Task: estimate the SG4 result for the (010) surface of Zr2IrP (P21/m) (7.6 Å film).
Answer: DOS near EF (about ±0.2 eV) 0.727 states/eV per atom

Q: What does DFT (PBEsol) give for a neutral Li vacancy in LiSr3TaO6 (R-3c) (44-atom cell)?
A: The calculated largest gap near EF is 3.945 eV and the calculated HOMO-LUMO energy gap ΔEHL is 0.000 eV.

Q: What does DFT (PBEsol) give for a neutral missing Ga atom (next to 5 Ga) in CuGa6Sr (#123) (32-atom host supercell, chemical potentials taken from the elemental phases)?
A: The energy of formation is 1.02 eV.

Task: estimate the DFT (r2SCAN) result for a neutral B vacancy (site 2 of 3) in Ta2NbMoB4 (Amm2) (24-atom cell).
Answer: largest atomic shift in the host crystal 0.065 Å

Task: estimate the DFT (PBEsol) result for the (11-20) surface of ScInSe2 (R-3m) (5.8 Å film).
Answer: valence band maximum below the vacuum level 4.23 eV

Q: What does hybrid DFT (HSE06) give for a neutral Co interstitial in Al2CoHf (#123) (32-atom host supercell, chemical potentials taken from the elemental phases) (remark: doubtful: it includes the strain energy of another functional's geometry)?
A: The energy of formation is 2.82 eV.

Q: What does r2SCAN+rVV10 give for a (11-20)-oriented NbNiP2 surface (#194) (8.4 Å thick film)?
A: The DOS near EF (about ±0.2 eV) is 0.404 states/eV per atom.

Q: What does r2SCAN+D3(BJ) give for Ru substituting for Si in ilmenite-type MgO3Si (1 out of 14)?
A: The ΔE_sub is 6.50 eV.

Q: What does DFT (PBEsol) give for Y substituting for Gd (site 2 of 2) in GdInO3 (#185) (1 out of 6)?
A: The lattice constant a is 6.323 Å, the c lattice constant is 12.28 Å, the avg. dopant–NN distance (7 neighbors) is 2.344 Å and the atomic volume change ΔΩ/Ω0 is -0.433 %.

Q: What does hybrid DFT (HSE06) give for a (1 0 1)-oriented Hg2SiTe4 surface (#121) (5.6 Å thick film)?
A: The electron affinity is 3.55 eV.

Task: estimate the PET-OMAD-S (machine-learned potential) result for LaZr8 (#139).
Answer: bulk modulus B 74 GPa

Experiment gives NbSi2 (P6422) a formation enthalpy of -32.1 kcal/mol (298 K).
Q: What does DFT (r2SCAN) give for C40 NbSi2 (#181)?
A: The heat of formation is -0.54 eV per atom.

Task: estimate the hybrid DFT (HSE06) result for In2LaPd4 (#139).
Answer: DOS near EF (about ±0.2 eV) 0.365 states/eV per atom

Q: What does DFT (r2SCAN) give for Mo substituting for Cu in L11 CuPt (#166) (1 out of 16)?
A: The lattice constant a is 2.727 Å, the c lattice constant is 12.80 Å, the avg. dopant–NN distance (12 neighbors) is 2.698 Å and the atomic volume change ΔΩ/Ω0 is 0.924 %.

Task: estimate the DSH result for C substituting for N (site 1 of 3) in Al2Ga3InN6 (#5) (1 out of 18).
Answer: calculated HOMO-LUMO energy gap ΔEHL 2.042 eV, net spin magnetic moment per cell 1 Bohr magnetons and maximum site-projected spin moment 0.415 Bohr magnetons

Task: estimate the DFT (LDA) result for the (001) surface of CsAgCl2 (Cmcm) (11.1 Å film) (remark: doubtful: it includes the strain energy of another functional's geometry).
Answer: E_surf 0.24 J m⁻²